First-principles data

Calculations on the reaction CH3C(CH3)OH* → CH3C(CH3)O* + H* on Ni(111) with harmonic transition-state theory on r2SCAN+rVV10//rev-vdW-DF2 (remark: the same calculation in rev-vdW-DF2 missed its lab check on barriers) yield a log10 of the forward rate constant in s⁻¹ (200 °C) of 6.7, a log10 of the forward rate constant in s⁻¹ (300 °C) of 7.8, a log10 of the forward rate constant in s⁻¹ (400 °C) of 8.6 and a log10 of the backward rate constant in s⁻¹ (300 °C, per site at unit coverages) of 0.8.
With B3LYP-D4/C-PCM, we obtain for the third transition state in the aqueous oxidation of the Si-Ge bond of Si(GeH3)(OH)2-GeH3 (a cluster model of SiGe) by H2O2 with F⁻ (3 further explicit waters, etchant at 1 mol/L, its parts already together, multistep oxidation; at this point: Ge-O forms, O-O breaks and 2 H transfers) a Si-Ge distance (bond to the leaving group) of 4.420 Å and a magnitude of the imaginary frequency of 526 cm-1.
With PBEsol, we obtain for magnesium- and titanium-codoped wurtzite AlN, with 8.33% and 8.33% of cation sites occupied, respectively ((0001) film, biaxial strain ε = +1%, one Al<sub>40</sub>Mg<sub>4</sub>Ti<sub>4</sub>N<sub>48</sub> quasirandom cell, no domain walls) (remark: not checked against measurements) a piezoelectric constant e33 of 2.20 C/m², a piezoelectric constant e31 of -0.59 C/m², a piezoelectric constant e15 of -0.23 C/m² and a piezoelectric constant e31,f of a clamped film of -1.57 C/m².
With PBEsol ΔSCF on r2SCAN+rVV10 geometries, we obtain for an O atom (in C4H10AlO4; bonded to C and Al; accepting an H bond from O) of the adsorbed product of the step O-AlMe(OiPr)* + O3 → O-Al(OiPr)(CH2-OOOH)* (earlier: AlMe2(OiPr) monomer binds at O-H and loses Me as CH4) on α-cristobalite SiO<sub>2</sub>(101) surface with 4.9 single silanol groups per nm² (adsorbed at an areal density of 0.61/nm²) (remark: its lab check passed, but had no case like this; the product may have lower forms) a core-level O 1s binding energy (from the vacuum level of the adsorbate-free surface, calibrated to one measured line) of 537.02 eV and a core-level O 1s binding-energy shift (relative to the substrate's own line) of -0.92 eV.
With transition-state theory on rev-vdW-DF2//r2SCAN+rVV10, we obtain for the reaction Si-H* + Ru(EtCp)(dmpd) → Si-Ru(EtCp)* + Hdmpd (Ru(EtCp)(dmpd) = (2,4-dimethylpentadienyl)(ethylcyclopentadienyl)ruthenium) on Si(100) (2×1) reconstructed surface with every dimer atom capped by one H (A = 1.18 nm², P = 10 Pa) (remark: this method missed its lab check on sticking probabilities; crowded by its periodic images) a Arrhenius activation energy of the reaction from the adsorbed state (250 °C) of 1.49 eV, a log10 of the rate constant of the reaction from the adsorbed state in s⁻¹ (250 °C) of -1.0, a log10 of the reverse rate constant in s⁻¹ (250 °C) of 1.2 and a log10 of the reaction probability per collision (250 °C) of -13.8.
With LAK on r2SCAN geometries, we obtain for an O atom (bonded to 2 In and 1 Ga; 3.93 Å from the defect) at interstitial H (charge -1; as a hydroxyl; nearest metals Ga at 2.4 Å, In at 2.6 Å, Ga at 2.7 Å, Zn at 2.8 Å and In at 3.3 Å) in InGaZnO<sub>4</sub> with an amorphous structure (remark: such values missed their lab check; a learned potential made the glass; it may ionize in a larger cell; metals trap two of the electrons, and in HSE06 such forms are almost never as stable as charge +1) a quadrupole coupling C_Q of ¹⁷O of 4.24 MHz.
Calculations on solid Ti(C6H10NO2)2(OtBu)2 (C6H10NO2 has SMILES CC([O-])=CC(=O)N(C)C) (molecular crystal, space group C2/c, 2 formula units per primitive cell) with PBE0-D4//rev-vdW-DF2 (remark: the same calculation in rev-vdW-DF2 missed its lab check on differences between like compounds) yield a static sublimation energy (no vibrations) of 130.8 kJ/mol, a sublimation enthalpy at 298 K (estimated as the static energy minus 2RT) of 125.8 kJ/mol and a D4 dispersion part of the static sublimation energy of 140.9 kJ/mol.
Calculations on the reaction C5H7O2* + H2O → Hacac + OH* at a full inhibitor layer of acetylacetone (enol) (bound by Hacac → C5H7O2* + ½ H2; 2.5 per nm²) on bare Ru(0001) (1.57 nm² cell, gas at 10 Pa) with transition-state theory on r2SCAN+rVV10 (remark: this method missed its lab check on layers' densities and losses; a higher saddle may lie on the way) yield a Arrhenius activation energy of the reaction from the adsorbed state (250 °C) of 0.72 eV, a log10 of the prefactor of the reaction from the adsorbed state in s⁻¹ (250 °C) of 12.9, a log10 of the rate constant of the reaction from the adsorbed state in s⁻¹ (250 °C) of 6.0, a log10 of the reverse rate constant in s⁻¹ (250 °C) of 8.7 and a log10 of the reaction probability per collision (250 °C) of -8.1.
Calculations on a Zn atom (bonded to 4 O at 1.92 to 2.04 Å) in amorphous In-Ga-Zn-O (In:Ga:Zn = 2:1:2) (sample 2, generated by quenching, no defect introduced) with HSE06 on r2SCAN geometries (remark: such values missed their lab check; a learned potential made the glass; the sign means little, as η is near 1) yield a quadrupole coupling C_Q of ⁶⁷Zn of -17.9 MHz.
Calculations on gaseous Si(OH)2(OMe) (name: dihydroxo(methoxo)silicon) with r2SCAN-D4//ωB97X-D3(BJ) (remark: not checked against measurements) yield a vertical ionization energy of 7.98 eV, an adiabatic ionization energy of 6.61 eV, a vertical electron affinity of 0.42 eV, an adiabatic electron affinity of 1.16 eV and an anion vertical detachment energy of 1.96 eV.
Calculations on an isolated pair of neutral V and Sb atoms (lowest electronic state found, classical scattering by the repulsive part of the potential, by centre-of-mass energy) with scalar-relativistic CCSD(T) (remark: not checked against measurements) yield a momentum-transfer cross section (at 100 eV) of 4.64 Å², a momentum-transfer cross section (at 300 eV) of 2.82 Å², a momentum-transfer cross section (at 1000 eV) of 1.46 Å² and a momentum-transfer cross section (at 3000 eV) of 0.755 Å².
Calculations on the AbA BaB AbA configuration of a WSe<sub>2</sub>/MoSe<sub>2</sub>/WSe<sub>2</sub> heterostack (bottom → top) (bottom-up stacking notation, uppercase anions, strained into a commensurate 1×1 cell) with r2SCAN+rVV10 (remark: not checked against measurements) yield a spacing between the facing atomic planes of layers 1 and 2 (from the bottom) of 3.261 Å and a spacing between the facing atomic planes of layers 2 and 3 (from the bottom) of 3.261 Å.